Computed values

harmonic transition-state theory on rev-vdW-DF2 predicts that the reaction BH3* → BH2* + H* on Rh(211) precovered with 5.6 Cl per nm² (1.07 nm² cell) (remark: this method missed its lab check on clean surfaces' barriers; any barrier to entering the layer is left out) has a log10 of the reactive uptake coefficient at 300 °C, excluding site blocking by the layer of 0.0. one-shot HSE06 on r²SCAN+rVV10 orbitals and geometries gives an antipolar o-ZrO<sub>2</sub> (211) film (Pbca, freestanding, 5 cation layers thick) (indexed on a 10.1 × 5.3 × 5.1 Å cell, with 4 × (O replaced by 2 F) on each face per 91 Å² cell) (remark: this method missed its lab check; the k-mesh can miss a band edge) an ionization energy from the bulk VBM averaged over both surfaces of 9.03 eV. DFT (r2SCAN) gives Sc on Ta's site in TaC (Fm-3m) a q<sub>Bader</sub>(Sc) of 1.70 e, a magnetic moment on the Sc atom of 0 μB, a defect relaxation volume of 1.3 Å³ and a shortest Sc-C interatomic distance of 2.26 angstrom. r²SCAN+rVV10 gives a shorted capacitor of wurtzite Al0.67Sc0.33N (0001) between Ti-ended TiN(111) electrodes (8 cation planes thick, ordered alloy with zigzag chains of the rarer cation, rock-salt TiN strained to fit the film, abrupt single-domain model, with Sc in place of all the outermost cations at its top interface, polarized toward the top interface) (remark: not checked against measurements; the electrode is strained by up to 5.6%) a bulk-normalized out-of-plane polarization at the film's midplane of 103 %. DFT (r2SCAN) predicts that an O atom (bonded to 2 In and 1 Ga; 3.87 Å from the defect) at an O vacancy (charge +2; the missing O was bonded to 4 In; nearest metals In at 2.2 Å, In at 2.4 Å, In at 2.7 Å, In at 2.8 Å and In at 3.5 Å) in amorphous In-Ga-Zn oxide (In:Ga:Zn = 10:1:1) (remark: not checked against measurements; a learned potential made the glass; without the cell's charged background, about 0.2 eV higher per unit of positive charge; with the core hole its sign may differ) has an initial-state O 1s binding energy relative to the average for oxygen in the defect-free film of 0.23 eV and an initial-state ΔBE(O 1s) vs. the same atom without the defect of 0.21 eV. HISS predicts that Ga on Hf's site near the interface of amorphous HfO2 on amorphous InGa3Zn2O8 (1.7 Å into the amorphous HfO2 from interface 1, at a site bonded to 5 O, Fermi level at the VBM of amorphous InGa3Zn2O8, against α-Ga and hcp Hf) (remark: one site in one model; a hybrid's energy for a metal is a doubtful reference; not checked against measurements) has a formation energy of the defect with charge q = 0 of 7.27 eV and a formation energy of the defect with charge q = -1 of 8.87 eV. rev-vdW-DF2 predicts that the reaction Ru(Me-amd)2(CO)2* → Ru(CH3NC(CH3)NCH2)(Me-amd)(CO)2* + H* on Ru(10-15) precovered with 10.6 B per nm² (1.69 nm² cell, Me-amd: N,N'-dimethylacetamidinate) (remark: this method missed its lab check on clean surfaces' barriers; the barrier may be far too high, as the path may not begin at the reactant's lowest pose; the surface itself rearranges; the search may have missed a lower arrangement of the layer) has a transition-state energy relative to the gas-phase reactant of -2.65 eV. TASK gives interstitial O near the interface of amorphous HfO2 on amorphous InGaZnO4 (0.0 Å into the amorphous HfO2 from interface 1, bonded to 2 O at charge +2, bonded to 1 Ga + 1 Hf + 1 Zn at charge -2) (remark: one site in one model; the glass itself may hold the carrier; includes a wider rearrangement of the stack; the defect moves or rebonds away from this site; the same calculation in HSE06 missed its lab check) an ε(+1/0) − E<sub>VBM</sub>, a-InGaZnO<sub>4</sub> of 0.39 eV. PBEsol on HSE06 geometries gives the C-Ge pair (C<sub>O</sub>–Ge<sub>Al</sub>) in α-aluminum oxide (R-3c) (charge +1, spin 1, about C1 symmetry, nucleus: O with 4 Al at 1.86 to 2.00 Å, 2.65 Å from the atom with the most spin) an a<sub>iso</sub>(¹⁷O) of -7.72 MHz, an axial component of the ¹⁷O hyperfine tensor, (A∥ − A<sub>iso</sub>)/2 of -5.52 MHz, an oxygen-17 quadrupole coupling constant (QCC) of 1.78 MHz and a Voronoi spin population of the atom of 0.066 electrons. ωB97X-D3(BJ) predicts that the transition state for the gas-phase protolysis reaction CrO<sub>2</sub>Cl<sub>2</sub> + HI → CrO<sub>2</sub>ClI + HCl (singlet path) has a length of the developing hydrogen–chlorine bond of 1.75 angstrom and a Mayer bond order (MBO) of the H–Cl bond being formed of 0.27. r²SCAN on HSE06 geometries gives Ca on Hf's site next to W on Hf's site in monoclinic HfO2 (P21/c) (charge +1, spin 1/2, about C1 symmetry, nucleus: W with 7 O at 1.81 to 2.30 Å, part of the defect, 3.76 Å from the atom with the most spin) (remark: this charge is never the stable one) a Voronoi spin population of the atom of -0.001 electrons. r²SCAN ΔSCF on HSE06 geometries predicts that a Si atom (bonded to 1 O at 1.69 Å and 3 Si at 2.35 to 2.36 Å; 1.7 Å from the defect's centre; 0.7 Å into the Si from the interface) at a regular Si-Si bond with added F (charge -1; 0.3 Å into the amorphous SiO2 from the interface) in a stack of SiO<sub>2</sub>/Si(001) (remark: atoms' shifts narrowly missed their lab check; one small model of the interface; the passivant doesn't stay bonded at the defect; the frozen core made Si's shifts 12% too large in test molecules) has a Si 2p core-level shift relative to the same atom in the defect-free structure of -0.41 eV. r²SCAN + transition-state theory with a kT/h prefactor gives a Si dangling bond (backed by two Si and one O) near the interface of HfO2 on Si(001) (0.6 Å into the Si from interface 2, the lower (001) face of Si against HfO2, total charge 0, reaction: among the atoms of Si-F + H2O, a step that breaks Si-F, Hf-O, O-Hf, Hf-O and O-H and forms Si-O, O-Hf, O-H, Hf-F and Hf-O) (remark: one path at one site in one model; a more direct path may be much lower; an end point may not be fully relaxed; the products have a lower arrangement; not checked against measurements) a zero-point-corrected log10 of the reverse reaction rate in s⁻¹ at 125 °C of 6.9 and a zero-point-corrected log10 of the reverse reaction rate in s⁻¹ at 400 °C of 9.6. DFT (LDA) gives the polar Pca2₁ phase of HfO<sub>2</sub> with 6.25 cat.% Sc and 6.25 cat.% P (stress-free, one quasi-random Hf28Sc2P2O64 cell, uniform polarization reversal through the tetragonal structure) (remark: not checked against measurements; the tetragonal structure is distorted) a transition-state energy for polarization switching, relative to the initial polar state of 26.6 meV per formula unit, an energy of the polarization-reversed state with respect to the starting state, for a fixed dopant arrangement of 17.5 meV per formula unit and a P<sub>sp</sub> (half the switching charge along c) of 44.0 μC cm⁻². DFT (r2SCAN) gives an In atom (bonded to 4 O; 3.55 Å from the defect) at an O vacancy (charge +2; the missing O was bonded to 1 In, 1 Ga and 2 Zn; nearest metals Zn at 1.9 Å, Ga at 2.2 Å, In at 2.6 Å, Zn at 2.7 Å and Zn at 3.0 Å) in amorphous InGaZnO4 of low density (4.75 g/cm³) (remark: such values missed their lab check, which had only other elements; a learned potential made the glass; includes a lasting rearrangement of the glass) an indium-115 quadrupolar coupling C_Q of -361 MHz and a quadrupole asymmetry parameter η of 0.58. harmonic transition-state theory on RPBE//rev-vdW-DF2 predicts that the reaction Ir(EtCp)(chd)* → Ir(EtCp)* + chd* on Ir(100) (chd: 1,3-cyclohexadiene) (remark: an adsorbed state has a lower form, perhaps behind a barrier; a much lower path may exist; DFT didn't follow the whole path) has a log₁₀ of the forward rate constant k<sub>f</sub> (s⁻¹) at 200 °C of -25.7, a log₁₀ of the forward rate constant k<sub>f</sub> (s⁻¹) at 300 °C of -19.0 and a log₁₀ of the forward rate constant k<sub>f</sub> (s⁻¹) at 400 °C of -14.4. r²SCAN on r²SCAN+rVV10 geometries gives a Cl atom (bonded to Mo; one of 2 alike) of intact adsorbed MoOCl4 on TiO<sub>2</sub>(101) (anatase, clean surface) (coverage 0.86 per nm²) (remark: partly dissociated, with a bond stretched by over 18%; at best metastable, as a reacted form is lower) a ground-state Bader charge of Cl of -0.41 e and a range of initial-state Cl 2p3/2 core-level shifts among like atoms (max − min) of 0.28 eV. PBEsol ΔSCF on r²SCAN geometries predicts that an O atom (bonded to 2 Si at 1.62 Å and 1 La at 2.91 Å; bonded to the added La; 3.8 Å into the amorphous SiO2 from the electrode's outer plane) at La on Mo's site (1.6 Å into the amorphous SiO2 from the electrode's outer plane) in a stack of amorphous SiO2 between Mo(110) electrodes with 1.8 more O per nm² (remark: atoms' shifts narrowly missed their lab check; one small model of the interface; the stack has a lower, rebuilt form; includes a wider rearrangement of the stack; atoms move off their sites; the shift's zero is unsure by a few tenths of an eV) has an O 1s binding energy minus its average over sites 3 to 5.5 Å from the metal in amorphous SiO<sub>2</sub> without the defect of 0.62 eV, an initial-state component of the O 1s CLS vs. the mean line in defect-free a-SiO<sub>2</sub> at 3–5.5 Å from the metal of 0.63 eV and a final-state component of the O 1s CLS vs. the mean line in defect-free a-SiO<sub>2</sub> at 3–5.5 Å from the metal of -0.01 eV. r²SCAN+rVV10 predicts that a freestanding Hf<sub>0.5</sub>Zr<sub>0.5</sub>O<sub>2</sub> membrane with (101) faces and 6 cation layers, derived from the tetragonal P42/nmc polymorph (indexed on a 3.6 × 3.6 × 5.2 Å cell, Hf and Zr in alternate planes, bare, doped with 1 Ta for Hf and 1 N for O per 45 Å² cell, dopants in the second cation layer) (remark: not checked against measurements; the doped film is only metastable) has an average bond-vector change from doping in cation layer 1, counting from the doped side of 0.47 angstrom, an average bond-vector change from doping in cation layer 2, counting from the doped side of 0.45 angstrom, an average bond-vector change from doping in cation layer 3, counting from the doped side of 0.32 angstrom, an average bond-vector change from doping in cation layer 4, counting from the doped side of 0.16 angstrom, an average bond-vector change from doping in cation layer 5, counting from the doped side of 0.06 angstrom and an average bond-vector change from doping in cation layer 6, counting from the doped side of 0.06 angstrom. RPBE on rescaled r²SCAN geometries gives O trapped at a vacancy of P in MoP (P-6m2) (O next to 3 Mo, including the vacancy's formation, O taken from O2 gas, removed P referred to the pure element) (remark: not checked against measurements) an energy of solution ΔE<sub>sol</sub> (ZPE not included) of 0.93 eV and a ZPE-corrected solution energy (ZPE from r2SCAN) of 0.95 eV. RPBE//r²SCAN+rVV10 predicts that the reaction O-Sb(NMe2)2* + H2S → O-Sb(NMe2)(SH)* + HNMe2 (co-reactant's ligand exchange; following O-H* + Sb(NMe2)3 → O-Sb(NMe2)2* + HNMe2; the grafted Sb is bonded to one O of the surface) on α-cristobalite SiO2(101) with 4.9 single silanols per nm² (1.63 nm² cell) (remark: r2SCAN+rVV10 missed its lab check on barriers) has a surface reaction barrier from the adsorbed reactant, E<sub>act</sub> of 0.38 eV, an E<sub>TS</sub> − E(separated reactants) of 0.30 eV, an E<sub>a</sub>,rev (from adsorbed products) of 0.63 eV and a max(E<sub>j</sub> − E<sub>i</sub>) over all states i and later states j of the reaction path, including the desorbed state of 0.38 eV. DFT (r2SCAN) predicts that interstitial O in amorphous In-Ga oxide (In:Ga = 3:1) (at a site where it rests at charge 0 as a peroxide ion, with O bonded to In at 2.16 Å, In at 2.25 Å, In at 2.45 Å, and O bonded to Ga at 2.01 Å, In at 2.10 Å) (remark: a learned potential made the glass; not checked against measurements, and a related check on crystals missed; a single hole may be bound too weakly; one site in one model; a lower form of another sort isn't counted) has an effective correlation energy U_eff of -1.24 eV. r²SCAN+rVV10 predicts that the etch step (*N)2(*NH)SiF + HF(g) + MeOH(g) → (*N)2SiF2···*NH2 + CH3OH(g) (HF adding across the Si-N back bond (to *NH), with MeOH as the proton's relay) on β-Si<sub>3</sub>N<sub>4</sub>(0001) surface with 6.0 NH<sub>2</sub> groups and 6.0 NH groups per nm² (1.50 nm² cell) has a newly formed Si–F bond distance in the product state of 1.70 angstrom and a newly formed N–H bond distance in the product state of 1.05 angstrom. hybrid DFT (HSE06) predicts that regular Si-Si bond + 2 H, near the SiO<sub>2</sub>/Si<sub>0.75</sub>Ge<sub>0.25</sub>(001) interface (Si<sub>0.75</sub>Ge<sub>0.25</sub> strained to Si) (1.5 Å into the Si0.75Ge0.25 from interface 1) (remark: one site in one model; one charge is only metastable; includes a wider rearrangement of the stack; its depth differs with its charge; this method missed its lab check) has an ε(+1/0) − E<sub>VBM</sub>, Si<sub>0.75</sub>Ge<sub>0.25</sub> of -0.29 eV.